Simulation summary

Calculations on zinc-blende ZnS (F-43m) (-0.8% biaxial strain in the (110) plane) with DD-RSH-CAM yield a calculated minimum direct band gap of 4.056 eV. Experiment gives unstrained ZnS (zincblende, F-43m) a band gap of 3.68 eV (300 K). Calculations on YTl2BiSeS3 (Pm) with HLE17 yield a calculated minimum direct band gap of 2.046 eV.